First-principles data

We ran transition-state theory with Eckart tunneling on r²SCAN-D4//ωB97X-D3(BJ) on the gas-phase protolysis GeH2I2 + HI → GeHI3 + H2 (remark: the same calculation in ωB97M-V missed its lab check on rates) and found that its log₁₀[k_∞(100 °C)/(cm³ molec⁻¹ s⁻¹)] is -33.0, its log₁₀[k_∞(200 °C)/(cm³ molec⁻¹ s⁻¹)] is -28.8, its log₁₀[k_∞(300 °C)/(cm³ molec⁻¹ s⁻¹)] is -26.0 and its log₁₀[k_∞(400 °C)/(cm³ molec⁻¹ s⁻¹)] is -24.0.